Calculated properties

Ag2InGaSe4 in I-4 by derived from HSE06, and from the study of doping limits (r2SCAN+rVV10, against HSE06's band edges) -> span between the two doping limits 1.07 eV
Ga2MgGeP4 in No. 7 by derived from HSE06, and from the study of doping limits (r2SCAN, against HSE06's band edges) -> span between the two doping limits 0.50 eV